First-principles data

compound; symmetry; case; theory; remark; result
reaction CoCp2* → Co(Cp)* + (Cp)* on Co(0001); -; -; RPBE//rev-vdW-DF2; "it probably has a faster way to split; the saddle is mainly another motion than the bond's breaking"; "E_a from the adsorbed reactant 1.58 eV; E_a,app (from the gas-phase reactant) 1.45 eV"
a free-standing (110) film of 8 cation layers cut from polar orthorhombic (Pca21) Hf0.5Zr0.5O2; -; polar axis c, Hf and Zr in alternate planes, with 1 × (O replaced by 2 F) on each face per 37 Å² cell; HSE06 on r2SCAN+rVV10 geometries; "this method missed its lab check; the k-mesh can miss a band edge"; ionisation energy I from bulk E_v (mean of top and bottom faces) 9.12 eV
amorphous multicomponent oxide with In, Ga and Zn cations in a mole ratio of 1:3:2; -; "O atom (bonded to 2 In and 1 Ga; 2.90 Å from the defect) at interstitial H (charge -1; as a hydroxyl; nearest metals Ga at 2.4 Å, In at 2.7 Å, In at 2.8 Å, Ga at 3.1 Å and Zn at 3.4 Å)"; r2SCAN; "not checked against measurements; a learned potential made the glass; metals trap two of the electrons, and in HSE06 such forms are almost never as stable as charge +1; without the cell's charged background, about 0.2 eV higher per unit of positive charge; with the core hole its sign may differ"; "ΔE_B(O 1s, initial state) with respect to the pristine-film O average -0.32 eV; defect-induced initial-state shift in the O 1s binding energy of the same atom 0.04 eV"
bixbyite In2O3; Ia-3; Ga on In's site, on the In site with 6 O neighbours at a mean 2.18 Å, net spin 1 μB at charge +1 and 0 μB at charge 0; DD-r2SCAN; such values missed their lab check; "effective phonon energy at charge +1, +1/0 configuration coordinate 27 meV; Franck–Condon shift d_FC in charge state 0, from the geometry of charge state +1 1.36 eV; S_HR in charge state 0, from the geometry of charge state +1 37; effective phonon energy at charge 0, +1/0 configuration coordinate 33 meV; FWHM at 0 K of the luminescence from electron capture by a centre of charge +1 0.53 eV"
organosilicate glass (SiCOH) with one methyl group to three Si (modelled as Si30C10O55H30); -; one Ne atom; r2SCAN on r2SCAN+rVV10 geometries; "not checked against measurements; the glass is a bond-switching model"; "energy barrier for permeation from the gas phase to the highest saddle point on the most favourable path through the glass, median across 5 simulation cells 0.19 eV; activation energy for diffusion, from the most stable site to the top of the easiest path through the glass (median of 5 cells) 0.25 eV"
F on O's site in amorphous In-Ga-Zn oxide (In:Ga:Zn = 1:1:2); -; at an O site originally bonded to Zn at 1.93 Å, Zn at 2.01 Å, In at 2.08 Å, Zn at 2.11 Å, Fermi level at the conduction band minimum, against ½F2 and ½O2; DD-PBE0; "a learned potential made the glass; not checked against measurements; one site in one model"; "E^f (q = +1) -0.48 eV; E^f (q = -1) -0.69 eV"
CH2 adsorbed on Mo(110) precovered with 7.1 CH3 per nm²; -; 1.12 nm² cell; r2SCAN+rVV10//rev-vdW-DF2; "the same calculation in rev-vdW-DF2 missed its lab check on clean surfaces; the layer rearranges into a higher form than its reference, and a lower one may exist"; "reaction energy of formation from gaseous CH4 and gaseous H2 0.77 eV; shift in adsorption energy vs. the clean surface (positive if weaker) 0.58 eV"
MoF3* on the Mo/N-terminated β-Mo2N(001) surface; -; -; detailed balance with unit sticking on RPBE//rev-vdW-DF2; the same calculation in rev-vdW-DF2 missed its lab check on binding energies; "log10(k_des/s⁻¹) at 200 °C -15.8; log10(k_des/s⁻¹) at 300 °C -9.8; log10(k_des/s⁻¹) at 400 °C -5.6"
Rh_5 cluster on monolayer MoTe2; -; most favorable lying-down configuration; r2SCAN+rVV10; the flat form isn't level; "d_min(Rh-Rh) in the cluster 2.40 angstrom; closest contact with a surface Te atom 2.44 angstrom; overall charge state of the cluster from Bader charge analysis -0.87 e; total Hirshfeld spin moment of the cluster 2.8 μB; adhesion energy of the cluster to the support, without cluster relaxation energy (positive = attractive) 8.46 eV"
gas-phase dissociative electron attachment e⁻ + Zn(MeCp)2 → Zn(MeCp) + MeCp⁻; -; -; ωB97M-V//ωB97X-D3(BJ); not checked against measurements; thermochemical threshold E_th(0 K) 0.90 eV
gas-phase reaction Mn(allyl)2 → Mn(allyl) + allyl; -; -; ωB97M-V//PBE0-D3(BJ); "not checked against measurements; a ground state's spin is unsure"; "bond dissociation enthalpy at 298 K 222.3 kJ mol⁻¹; Gibbs free energy of reaction at 298 K and 1 bar 165 kJ mol⁻¹; Gibbs free energy of reaction at 500 K and 1 bar 125 kJ mol⁻¹; Gibbs free energy of reaction at 700 K and 1 bar 85 kJ mol⁻¹"
RuAl; Pm-3m; constant hydrostatic P = 8 GPa, tension ∥ [111], other σ_ij relaxed, σ and ε referenced to the state under P alone; RPBE; past the first instability in r2SCAN; "tensile stress (true) at 15% extension 24.5 GPa; tensile stress (true) at 17.5% extension 24.8 GPa; tensile stress (true) at 20% extension 24.6 GPa; tensile stress (true) at 22.5% extension 24.5 GPa; tensile stress (true) at 25% extension 24.8 GPa; tensile stress (true) at 27.5% extension 24.7 GPa"
amorphous multicomponent oxide with In, Ga and Zn cations in a mole ratio of 4:1:1; -; "O atom (bonded to 2 In and 1 Ga; to 2 In, 1 Ga and 1 Zn without the defect; 2.67 Å from the defect) at an O vacancy holding two H (charge 0; as two H on metals; the missing O was bonded to 2 In, 1 Ga and 1 Zn; nearest metals Ga at 2.0 Å, In at 2.4 Å, Zn at 2.4 Å, In at 2.5 Å and In at 3.2 Å)"; HSE06 on r2SCAN geometries; "such values missed their lab check; a learned potential made the glass"; C_Q(¹⁷O) 5.83 MHz
HfO2 on SiO2 (both amorphous); -; "Si atom (bonded to 3 O at 1.65 to 1.74 Å and 1 Ti at 2.61 Å; bonded to the added Ti; 1.3 Å into the amorphous SiO2 from the interface) at Ti on Hf's site (charge -4; spin moment 2 μB; at the interface) in a stack"; PBEsol ΔSCF on HSE06 geometries; "atoms' shifts narrowly missed their lab check; one small model of the interface; includes a wider rearrangement of the stack; atoms move off their sites; the frozen core made Si's shifts 12% too large in test molecules"; "contribution of initial-state effects to the silicon 2p XPS shift compared with the same atom without the defect -1.88 eV; screening part of the defect-induced Si 2p core-level shift (same atom, with vs. without the defect) -0.39 eV"
OH-terminated a-Al2O3 with 0.9 HF/nm² adsorbed (rearranged structure); -; removal of one surface atom as H2O(g), in-plane supercell area: 1.11 nm2; r2SCAN+rVV10; "not checked against measurements; a rebuilt layer, which a real surface needn't reach; an upper bound; one patch of a glass that a learned potential made"; ΔE_rem (minimum over sites found, any ligands supplied by the surface) 1.26 eV
glassy Nb2O5; -; one Ar atom, closest guest–host pair Ar···O at 2.48 Å, in one cell's bottleneck, bounded by a ring of 5 Nb plus 5 O and centred 1.91 Å from the nearest atom of the glass without the guest; PBE0-D3(BJ) on r2SCAN+rVV10 geometries; "not checked against measurements; a learned potential made the glass; bonds of the glass change"; "gas permeation barrier, taken as the maximum insertion energy along the easiest path through the glass with respect to the free gas 3.06 eV; percolation barrier for diffusion through the glass, measured from the deepest site 2.93 eV"